Simulation summary

compound, case, functional, remark, result
OH-terminated amorphous SiO2 (4.1 OH nm⁻²), "reaction O-[C3H9Si]* + Mo(MeCp)(CO)2(NO) → O-Mo(CO)2(NO)* + [C3H9Si]MeCp (Mo(MeCp)(CO)2(NO) = dicarbonyl(methylcyclopentadienyl)(nitrosyl)molybdenum) at a full inhibitor layer of (dimethylamino)trimethylsilane (bound by SiMe3(NMe2) + H* → SiC3H9* + C2H7N; 2.8 per nm²), less one molecule per cell,, surface cell area 1.45 nm², p = 10 Pa", transition-state theory on optB88-vdW//r²SCAN+rVV10, not checked against measurements; a higher saddle may lie on the way; an unconfirmed saddle; one patch of a glass that a learned potential made; the slab has a lower form; with estimated vibrations, log10(k/s⁻¹) from the adsorbed state at 250 °C -22.7
clean (100)-oriented TiN surface, "reaction [C2H3O2]* + Mo(CO)6 → [C2H3O2]Mo(CO)5* + CO at a full inhibitor layer of acetic acid (bound by AcOH → C2H3O2* + ½ H2; 5.6 per nm²), surface cell area 1.78 nm², p = 10 Pa", transition-state theory on rev-vdW-DF2//r²SCAN+rVV10, not checked against measurements; other bonds change too; with estimated vibrations, "log₁₀ of the net reaction rate per surface site (s⁻¹) at 150 °C, side reactions ignored -26.3; log₁₀ of the net reaction rate per surface site (s⁻¹) at 250 °C, side reactions ignored -21.7; log₁₀ of the net reaction rate per surface site (s⁻¹) at 350 °C, side reactions ignored -18.5"
"W(110), with half a layer of O in threefold hollows (2×1)", "reaction MoO2Cl2 → MoO2Cl* + Cl* at a full inhibitor layer of aniline (bound by aniline → C6H6N* + ½ H2; 3.5 per nm²), less one molecule per cell,, 1.70 nm² cell", r²SCAN+rVV10, an unconfirmed saddle, net Bader charge of the reacting W atom at the TS 0.50 e; net Bader charge of the reacting Mo atom at the TS 1.88 e; net Bader charge of the reacting Cl atom at the TS -0.59 e
"amorphous MoO3 with 4.1 OH per nm² (a model of molybdenum's native oxide), carrying the product of Ru(dmbd)(CO)3 → Ru(dmbd)(CO)2* + CO", "reaction Ru(dmbd)(CO)2* + H2 → RuH(dmbd)(CO)2* + H* (with that H on an atom that held the fragment), surface cell area 1.46 nm², p = 10 Pa", transition-state theory on optB88-vdW//r²SCAN+rVV10, "not checked against measurements; from a constrained structure, not a true saddle; its electronic state is in doubt; one patch of a glass that a learned potential made; the adsorbed and transition states count from slightly different forms of the surface; the precursor's own reaction is doubtful; the reference surface relaxed to a lower form; with estimated vibrations", "Arrhenius activation energy at 250 °C, relative to the adsorbed state 0.66 eV; log10(k/s⁻¹) from the adsorbed state at 250 °C 7.1"
OH-terminated amorphous HfO2 (6.7 OH nm⁻²), "reaction O-H* + SiCl4 → O-SiCl3* + HCl, surface cell area 1.19 nm², p = 10 Pa", transition-state theory on r²SCAN+rVV10, "this method missed its lab check on sticking probabilities; a lower path may exist; an adduct forms first, over the path's highest saddle; one patch of a glass that a learned potential made; the saddle may be that of another motion", "log₁₀ of the net reaction rate per surface site (s⁻¹) at 150 °C, side reactions ignored 1.2; log₁₀ of the net reaction rate per surface site (s⁻¹) at 250 °C, side reactions ignored 1.1; log₁₀ of the net reaction rate per surface site (s⁻¹) at 350 °C, side reactions ignored 1.0; log₁₀ of the net reaction rate per surface site (s⁻¹) at 450 °C, side reactions ignored 1.0"
"β-Si3N4(0001) with 6.0 OH and 6.0 NH per nm², carrying the product of O-H* + Mo(PhEt)2 → O-Mo(PhEt)(PhEt·H)*", "reaction Mo(PhEt)(PhEt·H)* + H2 → Mo(PhEt·H)(H2)* + PhEt (with the co-reactant's H-H bond parted), simulation cell cross-section 1.50 nm²", HSE06-D3(BJ)//r²SCAN+rVV10, not checked against measurements; the reference surface relaxed to a lower form; the slab has a lower form; the surface rearranged as it relaxed, net reaction energy with reactants and products at infinite separation 0.38 eV
bare Ru(0001) surface, "reaction MoO2(acac)2 → MoO2(acac)* + acac* (MoO2(acac)2 = bis(acetylacetonato)dioxomolybdenum), simulation cell cross-section 1.57 nm²", RPBE//r²SCAN+rVV10, not checked against measurements, "final-state energy with products adsorbed, relative to reactants at infinite separation -0.05 eV"
bare Cu(111) surface, "reaction CoCp(CO)2 → Co(C5H5)(CO)* + CO* (CoCp(CO)2 = dicarbonyl(cyclopentadienyl)cobalt) at a full inhibitor layer of butanethiol (bound by BuSH → C4H9S* + ½ H2; 6.1 per nm²), less one molecule per cell,, surface cell area 1.48 nm², p = 10 Pa", transition-state theory on optB88-vdW//r²SCAN+rVV10, not checked against measurements; the top may be a constrained point on the way into the layer; with estimated vibrations, log10(k/s⁻¹) from the adsorbed state at 250 °C -5.6
amorphous Al2O3 with 7.2 OH per nm², "reaction O-[C3H9Si]* + ZnEt2 → O-ZnEt* + [C3H9Si]Et (ZnEt2 = diethylzinc) at a full inhibitor layer of (dimethylamino)trimethylsilane (bound by SiMe3(NMe2) + H* → SiC3H9* + C2H7N; 2.7 per nm²), less one molecule per cell,, 1.11 nm² cell, gas at 10 Pa", transition-state theory on ωB97M-V//r²SCAN+rVV10, not checked against measurements; one patch of a glass that a learned potential made; the slab has a lower form; with estimated vibrations, log10(k/s⁻¹) from the adsorbed state at 250 °C -11.0
bare Mo(110) surface, "reaction AlCl3 → AlCl* + Cl* + Cl* at a full inhibitor layer of aniline (bound by aniline → C6H6N* + ½ H2; 2.6 per nm²), less one molecule per cell,, surface cell area 1.54 nm², p = 10 Pa", transition-state theory on r²SCAN+rVV10, not checked against measurements; with estimated vibrations, log10(ν / s⁻¹) of the reaction out of the adsorbed state at 250 °C 13.1; log10(k/s⁻¹) from the adsorbed state at 250 °C 8.9
(2×1)-reconstructed Si(100) with each dimer capped by one NH2 and one H (NH2 groups all on the same side of the row), "methoxo(methyl)bis(methylcyclopentadienyl)hafnium adsorbed, simulation cell cross-section 1.18 nm²", rev-vdW-DF2//r²SCAN+rVV10, not checked against measurements; crowded by its periodic images, "molecular adsorption energy, E(surface + molecule) − E(surface) − E(molecule) -0.76 eV"